Simulation summary

r2SCAN+rVV10 gives the reaction Si-H + NH3 → Si-NH2 + H2 of one molecule with one Si-H bond in hydrogenated amorphous silicon carbonitride (SiCN:H) with 39% H (modelled as Si36N22C28H54) (at one 1.49 Å bond picked for a low product, with the attacked Si bonded to 1 H, 2 N and 1 C, and the leaving H to 1 Si) (remark: this method missed its lab check on reaction energies; the glass is a bond-switching model) a Δ<sub>r</sub>G at 25 °C and gas partial pressures of 1 bar each, with the by-product released as a gas of -0.75 eV, a Δ<sub>r</sub>G at 400 °C and gas partial pressures of 1 bar each, with the by-product released as a gas of -0.65 eV and a Δ<sub>r</sub>G at 900 °C and gas partial pressures of 1 bar each, with the by-product released as a gas of -0.58 eV.
r2SCAN+rVV10 gives the reaction Si-CH3 + H2 → Si-H + CH4 of one molecule with one Si-CH3 bond in organosilicate glass (SiCOH) with two methyl groups to three Si (modelled as Si27C18O45H54) (at one 1.84 Å bond picked as typical, with the attacked Si bonded to 3 O and 1 C, and the leaving C to 3 H and 1 Si at angles of 110°, 110° and 111° to the bond) (remark: this method missed its lab check on reaction energies; the glass is a bond-switching model) a Δ<sub>r</sub>G at 25 °C and gas partial pressures of 1 bar each, with the by-product released as a gas of 0.08 eV, a Δ<sub>r</sub>G at 400 °C and gas partial pressures of 1 bar each, with the by-product released as a gas of 0.04 eV and a Δ<sub>r</sub>G at 900 °C and gas partial pressures of 1 bar each, with the by-product released as a gas of 0.04 eV.